Computed values

* clean p(2×2)-reconstructed Si(100) surface with asymmetric dimers compared with amorphous HfO2 bearing 6.7 OH groups per nm², initial uptake of SnCl4 with no inhibitor, 10 Pa precursor partial pressure: transition-state theory on HSE06-D3(BJ)//r²SCAN+rVV10 (no better than guessing on published processes) (remark: r2SCAN+rVV10 missed its lab check on sticking probabilities; first steps on ideal surfaces, not a film's selectivity; one patch of a glass that a learned potential made; this approach missed its lab check on selectivity; uptake on HfO2 may be too high; uptake on bare Si may be too high) log10 of the uptake rate on bare Si over that on HfO2 (250 °C) 0.0, log10 of the uptake rate on bare Si over that on HfO2 (400 °C) 0.0, log10 of the uptake rate on bare Si over that on HfO2 (550 °C) 0.3